Simulation summary

amorphous InGaZnO<sub>4</sub>, In atom (bonded to 6 O; 3.77 Å from the defect) at an O vacancy (charge 0; the missing O was bonded to 1 In, 1 Ga and 2 Zn; nearest metals In at 1.7 Å, Ga at 1.7 Å, Zn at 2.4 Å, Zn at 2.8 Å and In at 3.6 Å); DFT-r2SCAN (remark: not checked against measurements; a learned potential made the glass; with the core hole its sign may differ); initial-state In 1s binding-energy shift (relative to its element's mean in the defect-free film) -0.25 eV; initial-state In 1s binding-energy shift (relative to the same atom without the defect) 0.00 eV
In-Ga-Zn oxide (amorphous, 2:1:2 metal atomic ratio), In atom (bonded to 5 O; 3.06 Å from the defect) at an O vacancy (charge +2; the missing O was bonded to 2 In and 1 Zn; nearest metals In at 2.3 Å, In at 2.4 Å, Zn at 2.8 Å, In at 2.8 Å and In at 3.1 Å); DFT-r2SCAN (remark: not checked against measurements; a learned potential made the glass; without the cell's charged background, about 0.2 eV higher per unit of positive charge; with the core hole its sign may differ); initial-state In 1s binding-energy shift (relative to its element's mean in the defect-free film) 0.36 eV; initial-state In 1s binding-energy shift (relative to the same atom without the defect) -0.03 eV
In-Ga-Zn oxide (amorphous, 2:1:1 metal atomic ratio), In atom (bonded to 5 O; to 6 O without the defect; 2.29 Å from the defect) at an O vacancy (charge +2; the missing O was bonded to 2 In and 2 Zn; nearest metals Zn at 1.8 Å, Zn at 2.1 Å, In at 2.3 Å, In at 2.7 Å and Ga at 3.3 Å); DFT-r2SCAN (remark: not checked against measurements; a learned potential made the glass; includes a lasting rearrangement of the glass; without the cell's charged background, about 0.2 eV higher per unit of positive charge; with the core hole its sign may differ); initial-state In 1s binding-energy shift (relative to its element's mean in the defect-free film) 0.07 eV; initial-state In 1s binding-energy shift (relative to the same atom without the defect) 0.16 eV
In-Ga-Zn oxide (amorphous, 5:1:6 metal atomic ratio), In atom (neighbours O at 2.13, 2.22, 2.25, 2.26 and 2.31 Å; H at 1.89 Å; nearest metal Zn at 3.15 Å; 1.89 Å from the defect) at interstitial H (charge -1; as H on metal; nearest metals In at 1.9 Å, In at 2.0 Å, In at 2.2 Å, Zn at 2.9 Å and In at 3.5 Å); DFT-r2SCAN (remark: not checked against measurements; a learned potential made the glass; usually not the lowest form at this charge; includes a lasting rearrangement of the glass; without the cell's charged background, about 0.2 eV higher per unit of positive charge; with the core hole its sign may differ); initial-state In 1s binding-energy shift (relative to its element's mean in the defect-free film) 0.33 eV; initial-state In 1s binding-energy shift (relative to the same atom without the defect) 0.38 eV
amorphous In<sub>2</sub>O<sub>3</sub>, In atom (with a share of the trapped electrons; neighbours O at 2.07, 2.11 and 2.16 Å; nearest metal In at 2.80 Å; 1.76 Å from the defect) at an O vacancy (charge 0; the missing O was bonded to 4 In; nearest metals In at 1.8 Å, In at 2.0 Å, In at 2.6 Å, In at 3.0 Å and In at 3.7 Å); DFT-r2SCAN (remark: not checked against measurements; a learned potential made the glass; it may ionize in a larger cell; with the core hole its sign may differ); initial-state In 1s binding-energy shift (relative to its element's mean in the defect-free film) 0.44 eV; initial-state In 1s binding-energy shift (relative to the same atom without the defect) 0.29 eV
amorphous In-Ga-Zn oxide (In:Ga:Zn = 5:1:3), In atom (bonded to 5 O; 3.90 Å from the defect) at an O vacancy holding one H (charge +1; as H on metal; the missing O was bonded to 2 In and 1 Zn; nearest metals In at 2.1 Å, In at 2.1 Å, Zn at 2.2 Å, In at 3.2 Å and Zn at 3.2 Å); DFT-r2SCAN (remark: not checked against measurements; a learned potential made the glass; without the cell's charged background, about 0.2 eV higher per unit of positive charge; with the core hole its sign may differ); initial-state In 1s binding-energy shift (relative to its element's mean in the defect-free film) 0.08 eV; initial-state In 1s binding-energy shift (relative to the same atom without the defect) 0.02 eV
amorphous ternary oxide containing indium and zinc in a mole ratio of 2 to 1, In atom (bonded to 5 O; 2.84 Å from the defect) at an O vacancy (charge 0; the missing O was bonded to 3 In; nearest metals In at 1.7 Å, In at 1.8 Å, In at 2.8 Å, In at 3.3 Å and In at 3.7 Å); DFT-r2SCAN (remark: not checked against measurements; a learned potential made the glass; with the core hole its sign may differ); initial-state In 1s binding-energy shift (relative to its element's mean in the defect-free film) 0.05 eV; initial-state In 1s binding-energy shift (relative to the same atom without the defect) 0.18 eV
amorphous In-Ga oxide (In:Ga = 3:1), In atom (bonded to 5 O; 3.95 Å from the defect) at an O vacancy holding one H (charge +1; as H on metal; the missing O was bonded to 3 In; nearest metals In at 2.0 Å, In at 2.1 Å, In at 2.2 Å, In at 3.7 Å and In at 3.7 Å); DFT-r2SCAN (remark: not checked against measurements; a learned potential made the glass; without the cell's charged background, about 0.2 eV higher per unit of positive charge; with the core hole its sign may differ); initial-state In 1s binding-energy shift (relative to its element's mean in the defect-free film) 0.10 eV; initial-state In 1s binding-energy shift (relative to the same atom without the defect) 0.07 eV
In-Ga-Zn oxide (amorphous, 10:1:1 metal atomic ratio), In atom (bonded to 6 O; 2.24 Å from the defect) at an O vacancy (charge +2; the missing O was bonded to 3 In and 1 Zn; nearest metals Zn at 2.1 Å, In at 2.2 Å, In at 2.3 Å, In at 2.3 Å and Ga at 3.4 Å); DFT-r2SCAN (remark: not checked against measurements; a learned potential made the glass; without the cell's charged background, about 0.2 eV higher per unit of positive charge; with the core hole its sign may differ); initial-state In 1s binding-energy shift (relative to its element's mean in the defect-free film) -0.08 eV; initial-state In 1s binding-energy shift (relative to the same atom without the defect) 0.25 eV
amorphous In-Ga oxide (In:Ga = 1:1), In atom (bonded to 6 O; to 5 O without the defect; 3.09 Å from the defect) at an O vacancy (charge +2; the missing O was bonded to 1 In and 2 Ga; nearest metals Ga at 2.3 Å, Ga at 2.3 Å, Ga at 2.6 Å, Ga at 2.8 Å and In at 3.1 Å); DFT-r2SCAN (remark: not checked against measurements; a learned potential made the glass; without the cell's charged background, about 0.2 eV higher per unit of positive charge; with the core hole its sign may differ); initial-state In 1s binding-energy shift (relative to its element's mean in the defect-free film) 0.46 eV; initial-state In 1s binding-energy shift (relative to the same atom without the defect) 0.18 eV
amorphous ternary oxide containing indium and zinc in a mole ratio of 1 to 1, In atom (with a share of the trapped electrons; neighbours O at 2.09, 2.13, 2.22 and 2.39 Å; nearest metal Zn at 2.88 Å; 4.98 Å from the defect) at interstitial H (charge -1; as a hydroxyl; nearest metals Zn at 2.2 Å, Zn at 2.4 Å, In at 2.6 Å, In at 2.6 Å and In at 2.7 Å); DFT-r2SCAN (remark: not checked against measurements; a learned potential made the glass; metals trap two of the electrons, and in HSE06 such forms are almost never as stable as charge +1; includes a lasting rearrangement of the glass; without the cell's charged background, about 0.2 eV higher per unit of positive charge; with the core hole its sign may differ); initial-state In 1s binding-energy shift (relative to its element's mean in the defect-free film) 0.25 eV; initial-state In 1s binding-energy shift (relative to the same atom without the defect) 0.59 eV
In-Ga-Zn oxide (amorphous, 1:1:4 metal atomic ratio), In atom (bonded to 6 O; 2.13 Å from the defect) at an O vacancy holding one H (charge -1; as H on metal; the missing O was bonded to 4 Zn; nearest metals Zn at 1.5 Å, Zn at 1.7 Å, In at 2.1 Å, Zn at 2.7 Å and Zn at 3.3 Å); DFT-r2SCAN (remark: not checked against measurements; a learned potential made the glass; it may ionize in a larger cell; metals trap two of the electrons, and in HSE06 such forms are almost never as stable as charge +1; without the cell's charged background, about 0.2 eV higher per unit of positive charge; with the core hole its sign may differ); initial-state In 1s binding-energy shift (relative to its element's mean in the defect-free film) 0.16 eV; initial-state In 1s binding-energy shift (relative to the same atom without the defect) -0.11 eV
In-Ga-Zn oxide (amorphous, 3:1:1 metal atomic ratio), In atom (bonded to 6 O; 3.11 Å from the defect) at interstitial H (charge -1; as a hydroxyl; nearest metals In at 2.5 Å, Zn at 2.7 Å, In at 2.7 Å, In at 2.8 Å and Zn at 3.1 Å); DFT-r2SCAN (remark: not checked against measurements; a learned potential made the glass; it may ionize in a larger cell; metals trap two of the electrons, and in HSE06 such forms are almost never as stable as charge +1; without the cell's charged background, about 0.2 eV higher per unit of positive charge; with the core hole its sign may differ); initial-state In 1s binding-energy shift (relative to its element's mean in the defect-free film) -0.21 eV; initial-state In 1s binding-energy shift (relative to the same atom without the defect) -0.20 eV
In-Ga-Zn oxide (amorphous, 4:1:1 metal atomic ratio), In atom (with a share of the trapped electrons; neighbours O at 2.12, 2.14, 2.20 and 2.63 Å; nearest metal In at 2.69 Å; 2.9 Å from the defect) at interstitial H (charge -1; as a hydroxyl; nearest metals In at 2.4 Å, In at 2.4 Å, In at 2.5 Å, In at 2.9 Å and Ga at 3.0 Å); DFT-r2SCAN (remark: not checked against measurements; a learned potential made the glass; metals trap two of the electrons, and in HSE06 such forms are almost never as stable as charge +1; includes a lasting rearrangement of the glass; without the cell's charged background, about 0.2 eV higher per unit of positive charge; with the core hole its sign may differ); initial-state In 1s binding-energy shift (relative to its element's mean in the defect-free film) 0.70 eV; initial-state In 1s binding-energy shift (relative to the same atom without the defect) 0.36 eV
amorphous ternary oxide containing indium and zinc in a mole ratio of 5 to 1, In atom (bonded to 5 O; to 6 O without the defect; 2.45 Å from the defect) at an O vacancy (charge 0; the missing O was bonded to 3 In; nearest metals In at 1.9 Å, In at 2.5 Å, In at 2.5 Å, In at 3.1 Å and In at 3.3 Å); DFT-r2SCAN (remark: not checked against measurements; a learned potential made the glass; it may ionize in a larger cell; with the core hole its sign may differ); initial-state In 1s binding-energy shift (relative to its element's mean in the defect-free film) -0.20 eV; initial-state In 1s binding-energy shift (relative to the same atom without the defect) 0.26 eV
amorphous ternary oxide containing indium and gallium in a mole ratio of 1 to 2, In atom (bonded to 5 O; 2.86 Å from the defect) at interstitial H (charge +1; as a hydroxyl; nearest metals Ga at 2.5 Å, In at 2.6 Å, In at 2.6 Å, In at 2.9 Å and In at 2.9 Å); DFT-r2SCAN (remark: not checked against measurements; a learned potential made the glass; includes a lasting rearrangement of the glass; without the cell's charged background, about 0.2 eV higher per unit of positive charge; with the core hole its sign may differ); initial-state In 1s binding-energy shift (relative to its element's mean in the defect-free film) 0.11 eV; initial-state In 1s binding-energy shift (relative to the same atom without the defect) 0.12 eV
amorphous In-Zn oxide (In:Zn = 1:3), In atom (bonded to 5 O; 3.95 Å from the defect) at interstitial H (charge -1; as H on metal; nearest metals Zn at 1.7 Å, Zn at 1.8 Å, In at 2.7 Å, Zn at 2.7 Å and Zn at 2.9 Å); DFT-r2SCAN (remark: not checked against measurements; a learned potential made the glass; usually not the lowest form at this charge; without the cell's charged background, about 0.2 eV higher per unit of positive charge; with the core hole its sign may differ); initial-state In 1s binding-energy shift (relative to its element's mean in the defect-free film) 0.21 eV; initial-state In 1s binding-energy shift (relative to the same atom without the defect) -0.09 eV
amorphous ternary oxide containing indium and zinc in a mole ratio of 1 to 2, In atom (bonded to 5 O; 3.25 Å from the defect) at interstitial H (charge -1; as H on metal; nearest metals Zn at 1.6 Å, In at 2.0 Å, Zn at 2.3 Å, Zn at 2.8 Å and In at 3.3 Å); DFT-r2SCAN (remark: not checked against measurements; a learned potential made the glass; usually not the lowest form at this charge; without the cell's charged background, about 0.2 eV higher per unit of positive charge; with the core hole its sign may differ); initial-state In 1s binding-energy shift (relative to its element's mean in the defect-free film) -0.08 eV; initial-state In 1s binding-energy shift (relative to the same atom without the defect) 0.12 eV
amorphous In-Ga-Zn oxide (In:Ga:Zn = 2:1:3), In atom (bonded to 6 O; 3.94 Å from the defect) at interstitial H (charge -1; as H on metal; nearest metals Zn at 1.6 Å, Zn at 1.9 Å, Zn at 2.8 Å, Zn at 3.0 Å and In at 3.1 Å); DFT-r2SCAN (remark: not checked against measurements; a learned potential made the glass; the structure isn't a minimum in HSE06; usually not the lowest form at this charge; without the cell's charged background, about 0.2 eV higher per unit of positive charge; with the core hole its sign may differ); initial-state In 1s binding-energy shift (relative to its element's mean in the defect-free film) 0.26 eV; initial-state In 1s binding-energy shift (relative to the same atom without the defect) -0.01 eV
In-Ga-Zn oxide (amorphous, 1:1:2 metal atomic ratio), In atom (bonded to 5 O; 2.51 Å from the defect) at interstitial H (charge -1; as a hydroxyl; nearest metals In at 2.5 Å, In at 2.6 Å, Zn at 2.6 Å, Zn at 2.8 Å and In at 2.9 Å); DFT-r2SCAN (remark: not checked against measurements; a learned potential made the glass; metals trap two of the electrons, and in HSE06 such forms are almost never as stable as charge +1; without the cell's charged background, about 0.2 eV higher per unit of positive charge; with the core hole its sign may differ); initial-state In 1s binding-energy shift (relative to its element's mean in the defect-free film) -0.03 eV; initial-state In 1s binding-energy shift (relative to the same atom without the defect) 0.10 eV
amorphous ternary oxide containing indium and zinc in a mole ratio of 1 to 5, In atom (bonded to 6 O; 3.80 Å from the defect) at an O vacancy (charge +2; the missing O was bonded to 3 In; nearest metals In at 2.1 Å, In at 2.3 Å, In at 2.9 Å, Zn at 2.9 Å and Zn at 3.1 Å); DFT-r2SCAN (remark: not checked against measurements; a learned potential made the glass; includes a lasting rearrangement of the glass; without the cell's charged background, about 0.2 eV higher per unit of positive charge; with the core hole its sign may differ); initial-state In 1s binding-energy shift (relative to its element's mean in the defect-free film) -0.50 eV; initial-state In 1s binding-energy shift (relative to the same atom without the defect) -0.23 eV